Computed values

single Cl adatom on bare rutile TiO2(110) by r2SCAN+rVV10 (remark: may depend on the cell and k-mesh; depends on the slab's thickness) => shortest distance to an Ti atom at the most stable adsorption site 2.21 angstrom, had at the global-minimum site (zero at the clean surface's outermost atom) 1.27 angstrom, Bader partial charge at the energetically preferred site -0.50 e, absolute value of the Hirshfeld-projected spin moment on the adatom, most stable site 0.01 Bohr magnetons
single Y adatom on bare Ti-terminated TiN(111) by rev-vdW-DF2 => shortest distance to an Ti atom at the most stable adsorption site 2.97 angstrom, had at the global-minimum site (zero at the clean surface's outermost atom) 2.40 angstrom, Bader partial charge at the energetically preferred site 0.41 e, absolute value of the Hirshfeld-projected spin moment on the adatom, most stable site 0.05 Bohr magnetons